DFT results

| Compound | Case | Functional | Remark | Result |
|---|---|---|---|---|
| rutile-phase TiO2 with 1 substitutional Sn on the Ti sublattice per 8-formula-unit supercell | (101) film coherently strained to RuO2, space group P1 | GGA-PBEsol | not checked against measurements; for one orientation of the dopants | deformation energy vs. the unstressed lattice 34.4 meV per formula unit; mean biaxial stress (negative if compressive) -7.8 GPa; in-plane misfit strain from the basal lattice constant (tensile positive) -3.39 %; in-plane strain ε∥ applied via c (> 0 for tension) 4.03 % |
| product complex of the gas-phase protolysis ScCp3 + HI → ScCp2I + CpH | multiplicity = 1 | ωB97X-D3(BJ) | - | d(H–C) for the bond formed by the reaction 1.10 Å; hydrogen-carbon bond order from Mayer analysis for the bond that the reaction forms 0.90 |